formula; case; method; remark; result
In replacing Al near the interface of an amorphous Al2O3 layer on amorphous InGaZn4O7; 0.9 Å into the amorphous Al2O3 from interface 1, at a site bonded to 4 O, Fermi level at the VBM of amorphous InGaZn4O7, against tetragonal In and fcc Al; HISS; "one site in one model; a hybrid's energy for a metal is a doubtful reference; not checked against measurements"; defect formation energy in charge state 0 4.41 eV
α-cristobalite SiO2(101) with 4.9 single silanols per nm²; "band of the Si-O stretch of OH bonded to Si (mixed with the motion of the slab's own bonds; the higher in wavenumber of 2 such; one mode per cell) at the reacting site after the step Hf-O-H* + ZrCl4 → Hf-O-ZrCl3* + HCl (earlier: HfCl4 binds at O-H and loses Cl as HCl, then H2O replaces the grafted group's Cl with OH, releasing HCl (three times)), 1.6 nm² cell"; rev-vdW-DF2; "such values missed their lab check in r2SCAN+rVV10; the product may have lower forms"; harmonic normal-mode frequency 949 cm⁻¹
electron-induced dipolar dissociation of gaseous TiCl2(OH)2 into TiCl2(OH)⁺ and OH⁻; -; r2SCAN-D4//ωB97X-D3(BJ); not checked against measurements; thermodynamic threshold (T = 0 K) 11.18 eV
amorphous Si2N2O; reaction Si-O + H2O → Si-OH + H-O of one molecule with one Si-O bond, at one 1.67 Å bond picked for a low product, with the attacked Si bonded to 2 O and 2 N, and the leaving O to 2 Si at an angle of 89° to the bond; rev-vdW-DF2 on r2SCAN+rVV10 geometries; "not checked against measurements; a learned potential made the glass"; reactant complex energy with respect to the isolated molecule and the empty glass 0.11 eV
gaseous RuI2(CO)3; name: tricarbonyldiiodoruthenium; PBE0-D3(BJ)//ωB97X-D3(BJ); "not checked against measurements; includes a large, rough spin-orbit shift"; IP_vert 8.30 eV
Ru_6/O-TiN(111) (full O layer on the next N sites); most favorable adsorption geometry found, cluster unreacted with the surface; RPBE; "the same calculation in r2SCAN+rVV10 missed its lab check; an idealized termination"; "Eb/n relative to isolated adatoms (positive = attractive) 1.63 eV; energy to remove one atom from the cluster as an isolated adatom 3.19 eV; formation energy per atom with respect to bulk metal 2.24 eV; E_bind per atom, free-atom reference (positive = stable) 3.74 eV; energy cost of dividing into two surface-bound clusters with 3 and 3 atoms 5.28 eV"
amorphous phase of In-Ga-Zn-O with 10:1:1 cation stoichiometry; hydroxyl's O at interstitial H (charge +1); LAK with a full core hole on r2SCAN geometries; "such values missed their lab check; a learned potential made the glass; some sites aren't minima in HSE06; some sites include a lasting rearrangement of the glass"; "1σ dispersion of the change in X-ray absorption centroid position at the oxygen K edge over 15 sites 0.20 eV; shift of the centroid of the O K-edge absorption (relative to the same atom without the defect, mean over the 4 sites where it's bonded to 2 In) 1.04 eV; O K-edge XAS center-of-mass shift vs. the same atom with no defect (avg. of the 4 sites with 2 O–In and 1 O–Zn bonds) 0.91 eV; shift of the centroid of the O K-edge absorption (relative to the same atom without the defect, mean over the 7 sites where it's bonded to 3 In) 1.01 eV"
the gas-phase ligand exchange IrF6 + SiH2Cl2 → IrClF5 + SiH2ClF; -; ωB97X-D3(BJ); -; "transition-state entropy at 298 K and 1 bar (relative to the separated reactants, quartet path, step 2 of 2) -119.0 J/(mol K); zero-point contribution to the transition-state enthalpy (relative to the separated reactants, quartet path, step 2 of 2) -1.5 kJ/mol"
bond scission in (CH3)2NNH2* to give N(CH3)2* and NH2* on the N-terminated ε-TaN(10-11) slab; -; harmonic transition-state theory on RPBE//rev-vdW-DF2; -; "lg(k_fwd/s⁻¹) at 200 °C 10.6; lg(k_fwd/s⁻¹) at 300 °C 11.1; lg(k_fwd/s⁻¹) at 400 °C 11.5; log10 of the backward rate constant in site⁻¹ s⁻¹ at 300 °C and unit coverages -19.6; log10 of the reaction probability per gas-surface collision at 300 °C -0.2"
ferroelectric orthorhombic hafnium oxide; point defect Se_O, site 4a, local environment Hf: 3, O: 1, mean bond length at the site 2.21 Å; DD-RSH-CAM; this charge state isn't settled; "nearest-neighbour Se–Hf distance, charge state -4 2.46 Å; Se displacement from the ideal lattice site, charge state -4 0.44 Å"
SiCl3OH on Ru/Si-terminated RuSi(110) (CsCl prototype); -; optB88-vdW//rev-vdW-DF2; the same calculation in rev-vdW-DF2 missed its lab check; "chemisorption or physisorption energy (negative if bound) -0.60 eV; formation energy relative to H2O(g), SiH4(g), HCl(g) and H2(g) -4.00 eV"
β-Si3N4(0001) with 6.0 surface NH2 and 6.0 surface NH species per square nanometre; "reaction N-SiH(NMe2)2* + H → N-SiH(NMe2)(NMeCH2)* + H2 (hydrogen abstraction by a radical; following N-H* + SiH(NMe2)3 → N-SiH(NMe2)2* + HNMe2; the grafted Si is bonded to one NH of the surface), surface cell area 1.50 nm²"; ωB97M-V//r2SCAN+rVV10; not checked against measurements; "reactant adsorption energy (negative if bound) 0.17 eV; net reaction energy including product desorption, from separated reactants to separated products -0.47 eV; pre-desorption reaction energy, from separated reactants to adsorbed products -0.51 eV; desorption energy of the gas-phase product 0.04 eV"
a-InGaZnO4 (cooled at 270 K/ps) with interstitial H; structure 6, 168 atoms per cell, EF = EC, μ = ½E(H2); DFT-HSE06; "a learned potential made the glass; not checked against measurements"; "formation energy at the most stable site in charge state +1 -1.21 eV; formation energy at the energetically preferred site for net charge -1, taking only the hydride form for the -1 state 0.73 eV"
wurtzite ZnO alloyed with Be at 16.7% of the cation sites; unstressed single-domain crystal, disorder represented by a single Zn40Be8O48 quasirandom cell; DFT-r2SCAN; the same calculation in r2SCAN+rVV10 missed its lab check; "piezo coefficient d33 8.7 pm/V; piezo coefficient d31 -4.4 pm/V; piezo coefficient d15 -9.4 pm/V; effective d33,f of a film clamped by its substrate, along c 4.68 pm/V"
indium zinc oxide (amorphous, 5 In per 1 Zn); "In atom (neighbours O at 2.06, 2.09, 2.13, 2.16 and 2.35 Å; nearest metal In at 3.24 Å; 2.16 Å from the defect) at an O vacancy (charge +1; the missing O was bonded to 3 In; nearest metals In at 1.8 Å, In at 2.0 Å, In at 2.2 Å, In at 3.6 Å and In at 3.6 Å)"; LAK on r2SCAN geometries; "not checked against measurements; a learned potential made the glass; the isotropic part lacks core polarization; this form is never the stable one in HSE06"; "isotropic hyperfine parameter a for In-115 -78.1 MHz; principal value of A(¹¹⁵In) with the smallest magnitude -47.0 MHz; ¹¹⁵In A-tensor principal value (middle by absolute value) -91.4 MHz; principal value of A(¹¹⁵In) with the largest magnitude -95.8 MHz"
the gas-phase reaction Hf(CH3)2Cp2 + cyclo[OSiH2OSiH2OSiH2OSiH2] → Hf(OSiH2OSiH2OSiH2OSiH2CH3)(CH3)Cp2; "second reactant: a molecular model of a siloxane ring of four Si; surface modeled: silica"; transition-state theory with Eckart tunneling on ωB97M-V//ωB97X-D3(BJ); not checked against measurements; "log10 of the per-collision reaction probability at 100 °C in the high-pressure limit -18.5; log10 of the per-collision reaction probability at 200 °C in the high-pressure limit -16.4; log10 of the per-collision reaction probability at 300 °C in the high-pressure limit -15.1; log10 of the per-collision reaction probability at 400 °C in the high-pressure limit -14.1"